{"formula": "Ge(100)-p(2×2) with tilted dimers and no adsorbates", "case": "reaction SiMe3(NMe2) → SiMe3* + NMe2* (dissociative adsorption), slab model with a 1.28 nm² lateral cell", "xc": "r2SCAN+rVV10", "transition-state interatomic distance of the Si–Ge bond made in the reaction [angstrom]": 2.66, "transition-state interatomic distance of the N–Ge bond made in the reaction [angstrom]": 1.98, "transition-state interatomic distance of the Si–N bond broken in the reaction [angstrom]": 2.40, "lower bound on the TS imaginary frequency [cm^-1]": 120}
{"formula": "otherwise H-covered Si(001)-2×1", "case": "reaction SiH2Cl2(g) → SiH2Cl* + Cl* (dissociative adsorption; SiH2Cl goes to the Ge atom and Cl to the Si atom) at the two atoms of one dimer (bare Si and bare Ge), 2.36 nm² cell", "xc": "r2SCAN+rVV10", "transition-state interatomic distance of the Si–Ge bond made in the reaction [angstrom]": 2.87, "transition-state interatomic distance of the Cl–Si bond made in the reaction [angstrom]": 2.34, "transition-state interatomic distance of the Si–Cl bond broken in the reaction [angstrom]": 2.21, "lower bound on the TS imaginary frequency [cm^-1]": 61}